Computed values

[DFT-r2SCAN] N-doped Si3Ge (P-4m2, 2.08% of Ge sites substituted, 2.5×10²⁰ cm⁻³), ordered alloy, periodic array of neutral dopants, at the undoped r2SCAN lattice, site symmetry m (remark: not checked against measurements; another form is close in energy, and other methods may prefer it): average N nearest-neighbor distance = 2.171 Å, shortest bond length around N = 1.846 Å, largest first-shell N–neighbor separation = 3.146 Å, displacement of the N atom from its ideal lattice site = 0.59 Å, magnetic moment per impurity atom = 1 Bohr magnetons, mean bond distance between the atom to be replaced and its first neighbours in the perfect host crystal = 2.396 Å